Simulation summary

r2SCAN predicts that MnPu2N2Te2 (C2/m) has a plasma frequency ω<sub>p</sub> of 0.65 eV, a root-mean-square Fermi velocity of 0.96 ×10⁵ m/s, a resistivity–mean free path product (ρλ) of 136 ×10⁻¹⁶ Ω m², a minimum plasma energy ħω_p of 0.41 eV, a highest plasma frequency ω<sub>p</sub> in any direction of 0.78 eV and a best-axis ρλ of 90.6 ×10⁻¹⁶ Ω m².

r2SCAN+rVV10 predicts that MnP<sub>2</sub>S<sub>6</sub> (C2) has an in-plane electron mass of 2.4 mₑ, an electron effective mass m<sub>n</sub>* (density of states) of 10 mₑ, an effective DOS N<sub>c</sub> (T = 300 K) of 8.3e+20 cm^-3, a spacing of the two lowest conduction bands in the spin channel of the CBM of 0.14 eV, an effective mass of a hole (m*<sub>h</sub>) of 1.7 mₑ and an in-plane hole mass of 1.2 mₑ.